DFT results

Within MS0, CdZn2S2Se (space group I-4m2, #119) (external pressure of 3 GPa) is found to have a calculated band gap of 1.94 eV.
Ag2ZnGa (space group Fmmm, #69) was studied in DFT-PBEsol, where its calculated band gap equals 0.00 eV.
CuAu-ordered AgInSe2 (space group P-4m2, #115) was studied in B1WC, where its calculated band gap equals 0.68 eV. When AgInSe2 (chalcopyrite, I-42d) is measured, the band gap is 1.24 eV (direct).
tetragonal perovskite SrHfO3 (+3% (001) biaxial strain, out-of-plane dimension fixed) was studied in DD-RSH-CAM, where its calculated band gap equals 6.77 eV. Experimentally, unstrained SrHfO3 (cubic perovskite, Pm-3m) has a band gap of 6.1 eV.
Ba2SrMg (space group P4/mmm, #123) (lattice fixed to that of Ba2SrZn) was studied in rMS-RPBEl, where its calculated band gap equals 0.00 eV.
Within hybrid DFT (HSE06), Mg6GeO8 (space group Fm-3m, #225) ((001)-plane biaxial strain: -3%) is found to have a calculated band gap of 6.41 eV.
Ge2Nb2O7 (space group C2/m, #12) was studied in GW (G0W0@r2SCAN), where its calculated band gap equals 2.70 eV.
Within r2SCAN+rVV10, FeCuC5N6O (space group I4mm, #107) ((001)-plane biaxial strain: +1.2%) is found to have a calculated band gap of 1.64 eV.